Calculated properties

formula, system, functional, remark, result
reduced-density amorphous InGaZnO4 (ρ = 4.75 g cm⁻³), "O atom (of a hydroxyl; neighbours In at 2.06 Å (which has 4 O), In at 2.30 Å (5 O); H at 0.968 Å; 0.97 Å from the defect) at interstitial H (charge +1; as a hydroxyl; nearest metals In at 2.6 Å, In at 2.6 Å, Zn at 3.7 Å, Zn at 3.7 Å and Zn at 3.8 Å)", LAK on r2SCAN geometries, such values missed their lab check; a learned potential made the glass, ¹⁷O quadrupole coupling constant (C_Q) 7.48 MHz; asymmetry parameter η of the electric field gradient tensor 0.78
amorphous In-Ga-Zn oxide (In:Ga:Zn = 4:2:3), "O atom (bonded to 1 In, 1 Ga and 2 Zn at 1.84 to 2.49 Å), defect-free, quenched sample 1", LAK on r2SCAN geometries, "such values missed their lab check; a learned potential made the glass; the sign means little, as η is near 1", ¹⁷O quadrupole coupling constant (C_Q) 2.59 MHz
a-InGaO (In:Ga = 3:1), "O atom (bonded to 2 In and 1 Ga at 2.03 to 2.08 Å), non-defective cell, melt-quench realization 4", r2SCAN with semicore states, such values missed their lab check; a learned potential made the glass, ¹⁷O quadrupole coupling constant (C_Q) 5.21 MHz
non-crystalline In–Ga–Zn oxide with [In]:[Ga]:[Zn] = 3:1:1, "O atom (bonded to 4 Zn; 3.09 Å from the defect) at an O vacancy holding two H (charge +2; as one H on metal and a hydroxyl; the missing O was bonded to 1 In and 3 Zn; nearest metals In at 2.0 Å, Zn at 2.1 Å, Zn at 2.3 Å, Zn at 2.8 Å and Zn at 3.1 Å)", DFT-r2SCAN, "such values missed their lab check; a learned potential made the glass; the sign means little, as η is near 1", ¹⁷O quadrupole coupling constant (C_Q) -0.72 MHz; asymmetry parameter η of the electric field gradient tensor 0.92
a-InZnO (In:Zn = 1:3), "O atom (bonded to 1 In and 3 Zn at 1.93 to 2.10 Å), non-defective cell, melt-quench realization 1", r2SCAN with semicore states, such values missed their lab check; a learned potential made the glass, ¹⁷O quadrupole coupling constant (C_Q) -1.82 MHz
non-crystalline In–Ga–Zn oxide with [In]:[Ga]:[Zn] = 5:1:6, "O atom (bonded to 2 In and 2 Zn at 1.93 to 2.25 Å), non-defective cell, melt-quench realization 1", HSE06 on r2SCAN geometries, such values missed their lab check; a learned potential made the glass, ¹⁷O quadrupole coupling constant (C_Q) 2.32 MHz
amorphous In-Ga-Zn oxide (In:Ga:Zn = 3:1:2), "O atom (bonded to 2 In and 1 Ga; 3.06 Å from the defect) at an O vacancy holding two H (charge 0; as two H on metals; the missing O was bonded to 4 In; nearest metals In at 1.9 Å, In at 2.2 Å, In at 2.4 Å, In at 2.4 Å and Ga at 3.4 Å)", HSE06 on r2SCAN geometries, such values missed their lab check; a learned potential made the glass, ¹⁷O quadrupole coupling constant (C_Q) 4.21 MHz
non-crystalline In–Ga–Zn oxide with [In]:[Ga]:[Zn] = 1:1:4, "O atom (bonded to 1 In and 3 Zn; 3.56 Å from the defect) at interstitial H (charge -1; as a hydroxyl; nearest metals Zn at 2.2 Å, Zn at 2.4 Å, Zn at 2.4 Å, Ga at 2.6 Å and In at 2.9 Å)", DFT-r2SCAN, "such values missed their lab check; a learned potential made the glass; it may ionize in a larger cell; metals trap two of the electrons, and in HSE06 such forms are almost never as stable as charge +1", ¹⁷O quadrupole coupling constant (C_Q) -2.44 MHz; asymmetry parameter η of the electric field gradient tensor 0.60
non-crystalline In–Ga–Zn oxide with [In]:[Ga]:[Zn] = 2:1:1, "O atom (bonded to 3 In and 1 Zn; 2.39 Å from the defect) at an O vacancy holding two H (charge 0; as two H on metals; the missing O was bonded to 4 In; nearest metals In at 1.9 Å, In at 2.4 Å, In at 2.6 Å, In at 3.5 Å and In at 3.6 Å)", LAK on r2SCAN geometries, such values missed their lab check; a learned potential made the glass; includes a lasting rearrangement of the glass, ¹⁷O quadrupole coupling constant (C_Q) -0.96 MHz
amorphous In2O3, "O atom (bonded to 4 In at 2.03 to 2.21 Å), defect-free, quenched sample 1", LAK on r2SCAN geometries, such values missed their lab check; a learned potential made the glass, ¹⁷O quadrupole coupling constant (C_Q) -2.41 MHz